crystal & symmetry & system & method & remark & result \\
\hline
rearranged form of α-cristobalite SiO2(101) with NH2, after replacing 0.6 NH2 per nm² by Cl & - & 1.63 nm² cell & r2SCAN+rVV10 & the surface is metastable, as it has a lower form & Q$_{Bader}$ (mean) of added Cl bound to 1 Si -0.80 e; mean length of the Cl-Si bonds formed by added Cl with Si coordination number 1 2.047 angstrom \\
unsupported (111) nanosheet comprising 8 cationic layers of m-HfO$_2$ (P21/c) & - & bare & r2SCAN+rVV10 & not checked against measurements & specific surface energy (mean of both faces) 1.73 J/m^2; energy with respect to the bulk monoclinic (P21/c) phase 328.0 meV per cation; abs(E$_{vac}$(top face) − E$_{vac}$(bottom face)) 0.00 eV \\
Li–In pair (neutral atoms, isolated) & - & lowest electronic state found, relative to the separate atoms & scalar-relativistic ωB97M-V & not checked against measurements & interatomic potential energy U(r) at r = 2.4 Å -0.542 eV \\
interstitial O at the coincidence interface of tetragonal WSi2(110) with Ti-terminated TiN(111) & - & one solute atom per 0.71 nm², matched at 4:9 surface cells, rotated by 0.2°, TiN strained by 1.2% and 0.4% & PBEsol & not checked against measurements; an idealized interface, with no sites tried inside the TiN & ground-state-site segregation energy from an interstitial site in bulk WSi$_2$ (negative if energetically favourable) -3.80 eV \\
reaction H$_2$O$_2$ + SiH$_2$(OH)(SbH$_2$) → H$_2$O + SiH$_2$(OH)(OSbH$_2$) in aqueous solution & - & undissociated molecules at 1 mol/L in pure water, no explicit solvent & LC-ωPBE-D3(BJ)/SMD//B3LYP-D4 & checked against only a few measurements & ΔG$_{rxn}$ at 25 °C -417.1 kJ/mol \\
aqueous cleavage of the Si-O bond of Si(OH)2(O⁻)-OSiH3 (a cluster model of SiO2 in an alkali) by F⁻ & - & 3 further explicit waters, etchant at 1 mol/L, associative path & r2SCAN-D4/SMD//B3LYP-D4 & this method missed its lab check; the change with temperature is unreliable; continuum solvation is poor at so high a charge & decadic logarithm of the Eyring–Polanyi rate per bond in s⁻¹ at 80 °C with etchant at 1 mol dm⁻³ 3.8 \\
anatase cell of 8 TiO$_2$ units with 3 Ga and 3 Ta occupying Ti positions & - & one quasi-random cell, stress-free, space group P1, the ideal anatase cell's axes a ≤ b & PBEsol & not checked against measurements; includes local shifts around the defects & mean Ti polar displacement along the a axis 0.039 angstrom; site-averaged Ti polar displacement δ$_b$ 0.074 angstrom; average polar displacement of Ti along c 0.056 angstrom; formal-charge ionic polarization 8.7 μC cm⁻² \\
gas-phase reaction Zn(N(CH3)2)(C2H5) → ZnH(C2H5) + CH3NCH2 & - & - & PBE0-D3(BJ) & the same calculation in ωB97M-V missed its lab check on main-group barriers & activation enthalpy at 298 K (one step) 168.6 kJ/mol; ΔS‡ at 298 K and 1 bar for one step -14 J/(mol K) \\
clean Mo(110) & - & ordered monolayer of the carboxylic acid C7H6O2 (R-COOH → RCOO* + ½ H2, R = phenyl), 3.58 molecules per nm², 1 per cell & BEEF-vdW on rev-vdW-DF2 geometries & this kind of calculation missed its lab check; such changes were mostly too negative; a carboxylate has bent over, and binds through its carbon too & work function shift ΔΦ on coating -0.64 eV \\
reaction Al(Me-amd)* → Al* + Me-amd* on Ru(10-11) & - & Me-amd: N,N'-dimethylacetamidinate & rev-vdW-DF2 & this method missed its lab check & activation energy from the adsorbed reactant 0.79 eV \\
pentatitanium trisilicide & P6$_3$/mcm, no. 193 & point defect Si$_\text{i}$, in an open site, not as a dumbbell, lowest such form found & r2SCAN + dilute-defect thermodynamics & not checked against measurements; uses lower magnetic states in which it wasn't relaxed & E$_f$^eff (300 °C, stoichiometric) 1.61 eV; Arrhenius formation energy at 300 °C in Si-rich material (0.2 at.% excess Si) 0.00 eV; Arrhenius formation energy at 300 °C in Ti-rich material (0.2 at.% excess Ti) 2.61 eV \\
gaseous LaS & - & name: lanthanum monosulfide & binary-encounter-Bethe (BEB) theory on Hartree-Fock orbitals with an ωB97M-V threshold & not checked against measurements; Hartree-Fock's electronic state may differ from DFT's & total EI cross section (50 eV) 12.6 Å²; total EI cross section (70 eV) 12.0 Å²; total EI cross section (100 eV) 10.7 Å²; total EI cross section (200 eV) 7.61 Å²; total EI cross section (500 eV) 4.13 Å²; total EI cross section (1000 eV) 2.43 Å² \\
OH⁻ attack on SiH$_2$(SiH$_3$)–Br (molecular model of silicon after a halogen etch) in water with rupture of the Si–Br bond & - & 3 further explicit waters, etchant at 1 mol/L, direct path with no adduct & r2SCAN-D4/SMD//B3LYP-D4 & this method missed its lab check & Gibbs free energy of the reactant complex relative to the separated reactants at 25 °C 30.2 kJ/mol; product-complex free energy at 25 °C, referenced to the free reactants -97.7 kJ/mol \\
one Bi atom on free-standing pristine monolayer h-BN & - & - & HSE06+rVV10 on r2SCAN+rVV10 geometries & the same calculation in r2SCAN+rVV10 missed its lab check & E$_{bind}$ at the most favourable binding site, free-atom reference, positive when bound 0.19 eV; penetration transition-state energy vs. free atom 11.10 eV \\
formation of the BCl$_2$⁺/SiH$_3$⁻ ion pair in electron collisions with free B(SiH$_3$)Cl$_2$ molecules & - & - & r2SCAN-D4//ωB97X-D3(BJ) & not checked against measurements & E$_{th}$ (thermochemical, 0 K) 9.56 eV \\
amorphous In-Ga oxide (In:Ga = 3:1) & - & In atom (bonded to 5 O at 2.02 to 2.25 Å), defect-free, quenched sample 3 & HSE06 on r2SCAN geometries & such values missed their lab check, which had only other elements; a learned potential made the glass; the sign means little, as η is near 1 & ¹¹⁵In NMR quadrupolar coupling parameter C_Q -274 MHz \\